First-principles data

According to PBEsol, ZnPb₃S₄ [No. 221] (remark: doubtful: the cell and its end members may not have kept one structure) has an energy of mixing from PbS and ZnS in the Fm-3m structure of 136.2 meV/atom.